{"compound": "interstitial H near the interface of Al2O3 on Al0.25Ga0.75N(0001)", "system": "5.0 Å into the amorphous Al2O3 from interface 1, the Ga face, (0001), of Al0.25Ga0.75N against Al2O3, bonded to 1 O at charge +1, bonded to 2 Al at charge -1", "method": "TASK", "remark": "one site in one model; one charge is only metastable; the H stays a proton, with its electrons on the stack's own atoms; the same calculation in HSE06 missed its lab check", "transition level above valence band of Al0.25Ga0.75N (+1/0) [eV]": 4.53}